First-principles data

1. In-Ga-Zn oxide (amorphous, 4:1:1 metal atomic ratio), metal atom (of those within 4 Å) whose 1s level changes most at interstitial H (charge +1): r2SCAN ΔSCF (remark: not checked against measurements; a learned potential made the glass; some sites include a lasting rearrangement of the glass) scatter (1σ) of the core-level Zn 2p binding-energy shift (over 4 sites where that is Zn) 0.41 eV